Computed values

heavily doped β-Ga2O3 (C2/m) in which Sn occupies 1.67% of the Ga positions (N_Sn = 6.3×10²⁰ cm⁻³) (periodic array of neutral dopants, site beside 6 O, at the undoped r2SCAN lattice, site symmetry m, no spin-orbit coupling) was studied in DFT-r2SCAN (remark: the same calculation in HSE06 missed its lab check), where its calculated change in Eg on adding as many electrons to the undoped host in jellium equals -0.008 eV, its optical band gap widening (undoped host, same electron concentration, jellium background) equals 0.840 eV, its optical effective mass of the undoped host with the same number of electrons added in a jellium background equals 0.389 m₀ and its bare free-carrier plasmon energy of the impurity-free host with the same number of added electrons in jellium equals 1.50 eV.

the R3m phase of InGaZnO4 with titanium impurities occupying 6.25% of the gallium lattice sites (7.7×10²⁰ per cm³) (crystal with Ga and Zn in separate layers, periodic array of neutral dopants, at the undoped r2SCAN lattice, no spin-orbit coupling) was studied in LAK on r2SCAN geometries (remark: the same calculation in HSE06 missed its lab check), where its calculated change in Eg on adding as many electrons to the undoped host in jellium equals 0.010 eV, its optical band gap widening (undoped host, same electron concentration, jellium background) equals 0.990 eV, its optical effective mass of the undoped host with the same number of electrons added in a jellium background equals 0.393 m₀ and its bare free-carrier plasmon energy of the impurity-free host with the same number of added electrons in jellium equals 1.64 eV.

Within TASK on r2SCAN geometries, 3C-SiC (F-43m) with P on 0.926% of the C sites (4.5×10²⁰ cm⁻³) (periodic array of neutral dopants, at the undoped r2SCAN lattice, no spin-orbit coupling) (remark: the same calculation in HSE06 missed its lab check) is found to have a calculated change in Eg on adding as many electrons to the undoped host in jellium of -0.014 eV, an optical effective mass of the undoped host with the same number of electrons added in a jellium background of 0.308 m₀ and a bare free-carrier plasmon energy of the impurity-free host with the same number of added electrons in jellium of 1.42 eV.

Within r2SCAN on r2SCAN+rVV10 geometries, 2H-MoS2 (space group P63/mmc) doped with 2.3×10²¹ cm⁻³ rhenium occupying 12.5% of the molybdenum sites (bulk layered crystal, periodic array of neutral dopants, at the undoped r2SCAN+rVV10 lattice, no spin-orbit coupling) (remark: the same calculation in HSE06 missed its lab check) is found to have a calculated change in Eg on adding as many electrons to the undoped host in jellium of -0.012 eV.

ZnO (P63mc) with Sc on 2.78% of the Zn sites (1.2×10²¹ cm⁻³) (periodic array of neutral dopants, at the undoped r2SCAN lattice, no spin-orbit coupling) was studied in HSE06 on r2SCAN geometries (remark: this method missed its lab check), where its calculated change in Eg on adding as many electrons to the undoped host in jellium equals -0.136 eV, its optical band gap widening (undoped host, same electron concentration, jellium background) equals 1.223 eV, its optical effective mass of the undoped host with the same number of electrons added in a jellium background equals 0.437 m₀ and its bare free-carrier plasmon energy of the impurity-free host with the same number of added electrons in jellium equals 1.93 eV.

InP (F-43m) with 6.25% of the In atoms replaced by Be (1.2×10²¹ cm⁻³) (periodic array of neutral dopants, at the undoped r2SCAN+rVV10 lattice, no spin-orbit coupling) was studied in TASK on r2SCAN geometries (remark: the same calculation in HSE06 missed its lab check), where its calculated bandgap shift of the undoped host with the same number of holes and a uniform compensating background equals 0.029 eV, its absorption-edge upshift ΔE (undoped host + jellium, same hole concentration p) equals 0.529 eV, its optical effective mass m*_opt of the dopant-free host with as many holes and a uniform neutralizing background equals 0.526 m₀ and its unscreened plasma frequency ħω_p (undoped host, same hole density, compensating jellium) equals 1.79 eV.

3C-SiC (space group F-43m) with 0.926% of the C atoms replaced by As (4.5×10²⁰ cm⁻³) (periodic array of neutral dopants, at the undoped r2SCAN lattice, no spin-orbit coupling) was studied in DFT-r2SCAN (remark: the same calculation in HSE06 missed its lab check), where its calculated change in Eg on adding as many electrons to the undoped host in jellium equals -0.004 eV, its optical effective mass of the undoped host with the same number of electrons added in a jellium background equals 0.326 m₀ and its bare free-carrier plasmon energy of the impurity-free host with the same number of added electrons in jellium equals 1.38 eV.

heavily doped InGaZnO4 (R3m) in which 3.1×10²¹ zirconium atoms per cm³ replace 25% of the indium atoms (crystal with Ga and Zn in separate layers, periodic array of neutral dopants, at the undoped r2SCAN lattice, no spin-orbit coupling) was studied in LAK on r2SCAN geometries (remark: the same calculation in HSE06 missed its lab check), where its calculated change in Eg on adding as many electrons to the undoped host in jellium equals 0.034 eV, its optical band gap widening (undoped host, same electron concentration, jellium background) equals 2.003 eV, its optical effective mass of the undoped host with the same number of electrons added in a jellium background equals 0.644 m₀ and its bare free-carrier plasmon energy of the impurity-free host with the same number of added electrons in jellium equals 2.56 eV.

In2O3 (cubic, Ia-3) with a substitutional Zr content of 9.5×10²⁰/cm³ (3.12% of In lattice sites) (periodic array of neutral dopants, site beside 6 O, at the undoped r2SCAN lattice, site symmetry 2, no spin-orbit coupling) was studied in TASK on r2SCAN geometries (remark: the same calculation in HSE06 missed its lab check; another form is close in energy, and other methods may prefer it), where its calculated change in Eg on adding as many electrons to the undoped host in jellium equals -0.053 eV, its optical band gap widening (undoped host, same electron concentration, jellium background) equals 1.084 eV, its optical effective mass of the undoped host with the same number of electrons added in a jellium background equals 0.395 m₀ and its bare free-carrier plasmon energy of the impurity-free host with the same number of added electrons in jellium equals 1.83 eV.

heavily doped β-Ga2O3 (C2/m) in which Si occupies 2.5% of the Ga positions (N_Si = 9.5×10²⁰ cm⁻³) (periodic array of neutral dopants, site beside 4 O, at the undoped r2SCAN lattice, no spin-orbit coupling) was studied in LAK on r2SCAN geometries (remark: the same calculation in HSE06 missed its lab check), where its calculated change in Eg on adding as many electrons to the undoped host in jellium equals -0.005 eV, its optical band gap widening (undoped host, same electron concentration, jellium background) equals 1.024 eV, its optical effective mass of the undoped host with the same number of electrons added in a jellium background equals 0.427 m₀ and its bare free-carrier plasmon energy of the impurity-free host with the same number of added electrons in jellium equals 1.75 eV.

Within LAK on r2SCAN geometries, heavily doped InGaZnO4 (R3m) in which 1.4×10²¹ tungsten atoms per cm³ replace 11.1% of the zinc atoms (crystal with Ga and Zn in separate layers, periodic array of neutral dopants, at the undoped r2SCAN lattice, site symmetry m, no spin-orbit coupling) (remark: the same calculation in HSE06 missed its lab check) is found to have a calculated change in Eg on adding as many electrons to the undoped host in jellium of 0.043 eV, an optical band gap widening (undoped host, same electron concentration, jellium background) of 1.903 eV, an optical effective mass of the undoped host with the same number of electrons added in a jellium background of 0.622 m₀ and a bare free-carrier plasmon energy of the impurity-free host with the same number of added electrons in jellium of 2.46 eV.

In2O3:Sn (Ia-3, 6.25% of In sites, [Sn] = 1.9×10²¹ cm⁻³) (periodic array of neutral dopants, site beside 6 O, at the undoped r2SCAN lattice, site symmetry -3, no spin-orbit coupling) was studied in TASK on r2SCAN geometries (remark: the same calculation in HSE06 missed its lab check; another form is close in energy, and other methods may prefer it), where its calculated change in Eg on adding as many electrons to the undoped host in jellium equals -0.098 eV, its optical band gap widening (undoped host, same electron concentration, jellium background) equals 1.543 eV, its optical effective mass of the undoped host with the same number of electrons added in a jellium background equals 0.458 m₀ and its bare free-carrier plasmon energy of the impurity-free host with the same number of added electrons in jellium equals 2.40 eV.

Within HSE06 on r2SCAN geometries, heavily doped InGaZnO4 (R3m) in which 3.1×10²¹ niobium atoms per cm³ replace 25% of the gallium atoms (crystal with Ga and Zn in separate layers, periodic array of neutral dopants, at the undoped r2SCAN lattice, site symmetry m, no spin-orbit coupling) (remark: this method missed its lab check; another form is close in energy, and other methods may prefer it) is found to have a calculated change in Eg on adding as many electrons to the undoped host in jellium of -0.244 eV, an optical band gap widening (undoped host, same electron concentration, jellium background) of 1.878 eV, an optical effective mass of the undoped host with the same number of electrons added in a jellium background of 0.610 m₀ and a bare free-carrier plasmon energy of the impurity-free host with the same number of added electrons in jellium of 2.63 eV.

InGaZnO4 (R3m) with Si on 11.1% of the Zn sites (1.4×10²¹ cm⁻³) (crystal with Ga and Zn in separate layers, periodic array of neutral dopants, at the undoped r2SCAN lattice, no spin-orbit coupling) was studied in DFT-r2SCAN (remark: the same calculation in HSE06 missed its lab check), where its calculated change in Eg on adding as many electrons to the undoped host in jellium equals -0.001 eV, its optical band gap widening (undoped host, same electron concentration, jellium background) equals 1.893 eV, its optical effective mass of the undoped host with the same number of electrons added in a jellium background equals 0.633 m₀ and its bare free-carrier plasmon energy of the impurity-free host with the same number of added electrons in jellium equals 2.44 eV.

B-substituted 4H-SiC (P63mc, 2.78% of Si atoms replaced, dopant density 1.3×10²¹ cm⁻³) (periodic array of neutral dopants, site beside 4 C (hexagonal), at the undoped r2SCAN lattice, site symmetry 3m, no spin-orbit coupling) was studied in HSE06 on r2SCAN geometries (remark: this method missed its lab check; another form is close in energy, and other methods may prefer it), where its calculated bandgap shift of the undoped host with the same number of holes and a uniform compensating background equals -0.039 eV, its optical effective mass m*_opt of the dopant-free host with as many holes and a uniform neutralizing background equals 0.962 m₀ and its unscreened plasma frequency ħω_p (undoped host, same hole density, compensating jellium) equals 1.39 eV.

heavily doped InGaZnO4 (R3m) in which 1.4×10²¹ niobium atoms per cm³ replace 11.1% of the indium atoms (crystal with Ga and Zn in separate layers, periodic array of neutral dopants, at the undoped r2SCAN lattice, site symmetry m, no spin-orbit coupling) was studied in DFT-r2SCAN (remark: the same calculation in HSE06 missed its lab check; another form is close in energy, and other methods may prefer it), where its calculated change in Eg on adding as many electrons to the undoped host in jellium equals -0.002 eV, its optical band gap widening (undoped host, same electron concentration, jellium background) equals 1.354 eV, its optical effective mass of the undoped host with the same number of electrons added in a jellium background equals 0.465 m₀ and its bare free-carrier plasmon energy of the impurity-free host with the same number of added electrons in jellium equals 2.01 eV.

Within HSE06 on r2SCAN geometries, GaAs (F-43m) with 6.25% of the Ga atoms replaced by Cd (1.4×10²¹ cm⁻³) (periodic array of neutral dopants, at the undoped r2SCAN lattice, no spin-orbit coupling) (remark: this method missed its lab check) is found to have a calculated bandgap shift of the undoped host with the same number of holes and a uniform compensating background of -0.024 eV, an absorption-edge upshift ΔE (undoped host + jellium, same hole concentration p) of 0.633 eV, an optical effective mass m*_opt of the dopant-free host with as many holes and a uniform neutralizing background of 0.429 m₀ and an unscreened plasma frequency ħω_p (undoped host, same hole density, compensating jellium) of 2.10 eV.

Si (Fd-3m) with As on 1.56% of the Si sites (7.7×10²⁰ cm⁻³) (periodic array of neutral dopants, at the undoped r2SCAN lattice, no spin-orbit coupling) was studied in DFT-r2SCAN (remark: the same calculation in HSE06 missed its lab check), where its calculated change in Eg on adding as many electrons to the undoped host in jellium equals -0.008 eV, its optical effective mass of the undoped host with the same number of electrons added in a jellium background equals 0.361 m₀ and its bare free-carrier plasmon energy of the impurity-free host with the same number of added electrons in jellium equals 1.72 eV.

Within TASK on r2SCAN geometries, the F-43m InAs host with magnesium incorporated at 3.7% of the indium lattice positions (6.6×10²⁰ cm⁻³) (periodic array of neutral dopants, at the undoped r2SCAN+rVV10 lattice, no spin-orbit coupling) (remark: the same calculation in HSE06 missed its lab check) is found to have a calculated bandgap shift of the undoped host with the same number of holes and a uniform compensating background of 0.014 eV, an absorption-edge upshift ΔE (undoped host + jellium, same hole concentration p) of 0.416 eV, an optical effective mass m*_opt of the dopant-free host with as many holes and a uniform neutralizing background of 0.467 m₀ and an unscreened plasma frequency ħω_p (undoped host, same hole density, compensating jellium) of 1.39 eV.

Be-substituted GaN (P63mc, Ga-site dopant fraction 2.78%, dopant concentration 1.2×10²¹ cm⁻³) (periodic array of neutral dopants, at the undoped r2SCAN lattice, no spin-orbit coupling) was studied in LAK on r2SCAN geometries (remark: the same calculation in HSE06 missed its lab check), where its calculated bandgap shift of the undoped host with the same number of holes and a uniform compensating background equals 0.027 eV, its absorption-edge upshift ΔE (undoped host + jellium, same hole concentration p) equals 0.298 eV, its optical effective mass m*_opt of the dopant-free host with as many holes and a uniform neutralizing background equals 1.47 m₀ and its unscreened plasma frequency ħω_p (undoped host, same hole density, compensating jellium) equals 1.07 eV.

Within DFT-r2SCAN, InP (F-43m) with S on 3.7% of the P sites (7.3×10²⁰ cm⁻³) (periodic array of neutral dopants, at the undoped r2SCAN+rVV10 lattice, no spin-orbit coupling) (remark: the same calculation in HSE06 missed its lab check) is found to have a calculated change in Eg on adding as many electrons to the undoped host in jellium of -0.011 eV.

1.85 at.% Te-substituted Ge (Fd-3m, impurity density 8.1×10²⁰ cm⁻³) (periodic array of neutral dopants, at the undoped r2SCAN lattice, no spin-orbit coupling, conduction band edge taken at L) was studied in HSE06 on r2SCAN geometries (remark: this method missed its lab check; the band edge that is followed isn't the host's outermost in this method), where its calculated change in Eg on adding as many electrons to the undoped host in jellium equals -0.067 eV.

Y-substituted ZnO (P63mc, Zn-site dopant fraction 6.25%, dopant concentration 2.6×10²¹ cm⁻³) (periodic array of neutral dopants, at the undoped r2SCAN lattice, no spin-orbit coupling) was studied in LAK on r2SCAN geometries (remark: the same calculation in HSE06 missed its lab check), where its calculated change in Eg on adding as many electrons to the undoped host in jellium equals -0.026 eV, its optical band gap widening (undoped host, same electron concentration, jellium background) equals 1.948 eV, its optical effective mass of the undoped host with the same number of electrons added in a jellium background equals 0.579 m₀ and its bare free-carrier plasmon energy of the impurity-free host with the same number of added electrons in jellium equals 2.51 eV.

Within HSE06 on r2SCAN geometries, GaAs (F-43m) with 6.25% of the As atoms replaced by S (1.4×10²¹ cm⁻³) (periodic array of neutral dopants, at the undoped r2SCAN lattice, no spin-orbit coupling) (remark: this method missed its lab check) is found to have a calculated change in Eg on adding as many electrons to the undoped host in jellium of -0.014 eV.

Within TASK on r2SCAN+rVV10 geometries, 2H-MoSe2 (space group P63/mmc) doped with 2.0×10²¹ cm⁻³ tantalum occupying 12.5% of the molybdenum sites (bulk layered crystal, periodic array of neutral dopants, at the undoped r2SCAN+rVV10 lattice, no spin-orbit coupling) (remark: the same calculation in HSE06 missed its lab check) is found to have a calculated bandgap shift of the undoped host with the same number of holes and a uniform compensating background of 0.012 eV.

GaAs (F-43m) with 6.25% of the As atoms replaced by Si (1.4×10²¹ cm⁻³) (periodic array of neutral dopants, at the undoped r2SCAN lattice, no spin-orbit coupling) was studied in HSE06 on r2SCAN geometries (remark: this method missed its lab check), where its calculated bandgap shift of the undoped host with the same number of holes and a uniform compensating background equals -0.024 eV, its absorption-edge upshift ΔE (undoped host + jellium, same hole concentration p) equals 0.633 eV, its optical effective mass m*_opt of the dopant-free host with as many holes and a uniform neutralizing background equals 0.429 m₀ and its unscreened plasma frequency ħω_p (undoped host, same hole density, compensating jellium) equals 2.10 eV.

Si3Ge (P-4m2) with Al on 12.5% of the Ge sites (1.5×10²¹ cm⁻³) (ordered alloy, periodic array of neutral dopants, at the undoped r2SCAN lattice, no spin-orbit coupling) was studied in LAK on r2SCAN geometries (remark: the same calculation in HSE06 missed its lab check), where its calculated bandgap shift of the undoped host with the same number of holes and a uniform compensating background equals 0.030 eV, its optical effective mass m*_opt of the dopant-free host with as many holes and a uniform neutralizing background equals 0.391 m₀ and its unscreened plasma frequency ħω_p (undoped host, same hole density, compensating jellium) equals 2.31 eV.

the F-43m GaAs host with cadmium incorporated at 3.7% of the gallium lattice positions (8.1×10²⁰ cm⁻³) (periodic array of neutral dopants, at the undoped r2SCAN lattice, no spin-orbit coupling) was studied in HSE06 on r2SCAN geometries (remark: this method missed its lab check), where its calculated bandgap shift of the undoped host with the same number of holes and a uniform compensating background equals -0.024 eV, its absorption-edge upshift ΔE (undoped host + jellium, same hole concentration p) equals 0.465 eV, its optical effective mass m*_opt of the dopant-free host with as many holes and a uniform neutralizing background equals 0.404 m₀ and its unscreened plasma frequency ħω_p (undoped host, same hole density, compensating jellium) equals 1.67 eV.

ZnO (P63mc) with Si on 1.39% of the Zn sites (5.9×10²⁰ cm⁻³) (periodic array of neutral dopants, at the undoped r2SCAN lattice, no spin-orbit coupling) was studied in TASK on r2SCAN geometries (remark: the same calculation in HSE06 missed its lab check), where its calculated change in Eg on adding as many electrons to the undoped host in jellium equals -0.061 eV, its optical band gap widening (undoped host, same electron concentration, jellium background) equals 1.230 eV, its optical effective mass of the undoped host with the same number of electrons added in a jellium background equals 0.458 m₀ and its bare free-carrier plasmon energy of the impurity-free host with the same number of added electrons in jellium equals 1.88 eV.

Within DFT-r2SCAN, GaAs (F-43m) with 6.25% of the As atoms replaced by C (1.4×10²¹ cm⁻³) (periodic array of neutral dopants, at the undoped r2SCAN lattice, no spin-orbit coupling) (remark: the same calculation in HSE06 missed its lab check) is found to have a calculated bandgap shift of the undoped host with the same number of holes and a uniform compensating background of 0.012 eV, an absorption-edge upshift ΔE (undoped host + jellium, same hole concentration p) of 0.650 eV, an optical effective mass m*_opt of the dopant-free host with as many holes and a uniform neutralizing background of 0.439 m₀ and an unscreened plasma frequency ħω_p (undoped host, same hole density, compensating jellium) of 2.08 eV.

Within LAK on r2SCAN geometries, Ti-doped ZnO (P63mc, 2.08% of Zn sites substituted, 8.8×10²⁰ cm⁻³) (periodic array of neutral dopants, at the undoped r2SCAN lattice, no spin-orbit coupling) (remark: the same calculation in HSE06 missed its lab check) is found to have a calculated change in Eg on adding as many electrons to the undoped host in jellium of -0.015 eV, an optical band gap widening (undoped host, same electron concentration, jellium background) of 1.605 eV, an optical effective mass of the undoped host with the same number of electrons added in a jellium background of 0.519 m₀ and a bare free-carrier plasmon energy of the impurity-free host with the same number of added electrons in jellium of 2.16 eV.

Within HSE06 on r2SCAN geometries, SnO2 (tetragonal, P42/mnm) with 6.25% Ta occupancy of the Sn site (1.7×10²¹ cm⁻³) (periodic array of neutral dopants, at the undoped r2SCAN lattice, no spin-orbit coupling) (remark: this method missed its lab check) is found to have a calculated change in Eg on adding as many electrons to the undoped host in jellium of -0.156 eV, an optical band gap widening (undoped host, same electron concentration, jellium background) of 1.752 eV, an optical effective mass of the undoped host with the same number of electrons added in a jellium background of 0.418 m₀ and a bare free-carrier plasmon energy of the impurity-free host with the same number of added electrons in jellium of 2.38 eV.